Simulation summary

F atom loss from gaseous TiF(OH) to form Ti(OH) by PBE0-D3(BJ)//ωB97X-D3(BJ) (remark: not checked against measurements; a ground state's spin is unsure) => BDE(0 K) 6.43 eV
gas-phase reaction SiH3(vinyl) → SiH3 + vinyl by a collision-limit estimate on CCSD(T)//PBE0-D3(BJ) (remark: not checked against measurements) => log10 k∞ (s⁻¹), upper bound, 200 °C -25.4, log10 k∞ (s⁻¹), upper bound, 300 °C -17.7, log10 k∞ (s⁻¹), upper bound, 400 °C -12.3
process LaBr(g) + e⁻ → La(g) + Br⁺(g) + 2e⁻ by ωB97M-V//ωB97X-D3(BJ) (remark: not checked against measurements; includes a large, rough spin-orbit shift; a ground state's spin is unsure; spin-contaminated; an atom's spin-orbit lowering may be too small) => thermochemical onset at 0 K 16.08 eV
a-Si3N4 slab terminated by NH2 (4.3 nm⁻²) and NH (4.3 nm⁻²), reaction Mo(cht)(CO)3 → Mo(cht)(CO)2* + CO (Mo(cht)(CO)3 = tricarbonyl(cycloheptatriene)molybdenum), 1.16 nm² cell, gas at 10 Pa by transition-state theory on ωB97M-V//r²SCAN+rVV10 (remark: r2SCAN+rVV10 missed its lab check on sticking probabilities; its edge-sharing tetrahedra may be unusually reactive; one patch of a glass that a learned potential made; the slab has a lower form) => lg(r_net / s⁻¹) per site, competing pathways excluded, T = 150 °C -8.9, lg(r_net / s⁻¹) per site, competing pathways excluded, T = 250 °C -7.6, lg(r_net / s⁻¹) per site, competing pathways excluded, T = 350 °C -6.6, lg(r_net / s⁻¹) per site, competing pathways excluded, T = 450 °C -5.9
amorphous ternary oxide containing indium and zinc in a mole ratio of 1 to 2, O atom (neighbours Zn at 2.00 Å (which has 4 O), Zn at 2.07 Å (4 O), In at 2.13 Å (3 O), In at 2.22 Å (5 O); 5.96 Å from the defect) at an O vacancy holding one H (charge 0; as H on metal; the missing O was bonded to 4 Zn; nearest metals Zn at 1.7 Å, Zn at 1.8 Å, Zn at 2.3 Å, Zn at 3.2 Å and Zn at 3.4 Å) by HSE06 on r²SCAN geometries (remark: not checked against measurements; a learned potential made the glass; this form is never the stable one in HSE06) => isotropic hyperfine interaction constant of the ¹⁷O nucleus -52.7 MHz, ¹⁷O HFC tensor principal value of least magnitude -39.6 MHz, principal ¹⁷O HFCC (middle in magnitude) -40.3 MHz, oxygen-17 principal hyperfine parameter A of largest magnitude -78.1 MHz
a free-standing (111) film of 5 cation layers cut from non-polar orthorhombic (Pbcn) HfO2, indexed on a 4.9 × 5.7 × 5.2 Å cell, with 2 × (O replaced by NH) on each face per 48 Å² cell by r²SCAN on r²SCAN+rVV10 geometries (remark: not checked against measurements) => parent-crystal ΔE vs. bulk monoclinic (P21/c) 92.7 meV per cation
C6H6⁺ + W + 2e⁻ fragmentation channel of gas-phase W(C6H6) under electron ionization by r²SCAN-D4//ωB97X-D3(BJ) (remark: not checked against measurements; a ground state's spin is unsure) => thermochemical onset at 0 K 10.79 eV
bare, unpassivated (10-10) AlN, surface N atom (bonded to 4 Al; 0.1 Å below the adsorbate-free surface's top heavy atom) beside the adsorbed product of the step MoO2Cl2 → MoO2Cl* + Cl*, coverage 1.08 per nm² by r²SCAN ΔSCF on r²SCAN+rVV10 geometries (remark: its lab check passed, but had no case like this; the product may have lower forms) => N 1s binding energy (referenced to the vacuum level of the adsorbate-free surface, calibrated to one measured line) 400.93 eV, N 1s CLS relative to the substrate component -0.18 eV, initial-state N 1s chemical shift referenced to the substrate signal -0.36 eV, core-hole screening contribution to the N 1s BE shift relative to the substrate signal 0.18 eV
ruthenium metal (Ru) (P63/mmc), substitutional Ni solute on the Ru site at a coherent (10-11) twin boundary by PBEsol on r²SCAN geometries (remark: not checked against measurements) => E_seg at the tighter in-plane site of the fault, negative for binding -0.435 eV
surface step AlCl* + H* → Al* + HCl* on an IrAl(110) surface terminated by both Al and Ir by r²SCAN+rVV10//rev-vdW-DF2 (remark: this method puts whole depositions too far uphill) => reaction energy for separately adsorbed reactants and products 2.70 eV
SiH4 adsorbed on W(110)-(2×1)-O with 0.5 ML O in threefold hollows, coverage 0.88 per nm², reacted: split into SiH3 (on W) and H (on W), 1 Si-H bond opened by vdW-DF2 (remark: not checked against measurements; other products may be lower) => reactive chemisorption energy, gas-phase reference (negative = exothermic) -0.39 eV
H_i in a-In-Ga-O (In:Ga = 1:5), charge -1, with H bonded to Ga at 1.61 Å, and 2.50 Å from the nearest O by r²SCAN (remark: a learned potential made the glass; this method's wavenumbers just missed their lab check) => highest harmonic wavenumber of H 1736 cm^-1, Bader atomic charge of H -0.46 e
freestanding Hf0.5Zr0.5O2 membrane with (100) faces and 6 cation layers, derived from the polar oIII polymorph (Pca2_1), polar axis c, Hf and Zr in alternate planes, in-plane lattice relaxed, with areas as cut, bare, faces named by its polarization as cut by HSE06 on r²SCAN+rVV10 geometries (remark: not checked against measurements; the film left that phase as it relaxed, and what it became depends on the search; the k-mesh can miss a band edge) => ionisation energy of the positively polarised face 9.15 eV, ionisation potential at the negatively polarised face 9.16 eV, depth of the conduction band minimum below the vacuum level of the positive polar face 3.51 eV, electron affinity (EA) on the face with negative polarisation charge 3.51 eV, calculated E_gap (counting any surface states) 5.64 eV
ClF3 on the fully Si–OH terminated 4H-SiC(0001) surface, coverage 1.02 per nm², intact by r²SCAN+rVV10 (remark: an idealized termination) => adsorbate net charge from Bader analysis -0.09 e, adsorption-induced vacuum level shift 0.42 eV
single gas-phase pair of neutral Fe and Y atoms, lowest electronic state found, spin-unrestricted by scalar-relativistic r²SCAN => mean-square total spin ⟨S²⟩ at a distance of 0.6 Å 0.76, mean-square total spin ⟨S²⟩ at a distance of 0.7 Å 0.77, mean-square total spin ⟨S²⟩ at a distance of 0.8 Å 0.76, mean-square total spin ⟨S²⟩ at a distance of 0.9 Å 0.75, mean-square total spin ⟨S²⟩ at a distance of 1 Å 0.75, mean-square total spin ⟨S²⟩ at a distance of 1.1 Å 0.75
otherwise bare β2(2×4)-reconstructed GaAs(001) surface, reaction Ga(CH3)2* → GaCH3* + CH3(g) (desorption of a radical) at a surface As atom at the trench's edge, 2.55 nm² cell by rev-vdW-DF2//r²SCAN+rVV10 (remark: not checked against measurements; includes a rearrangement of the surface) => energy of desorption 2.94 eV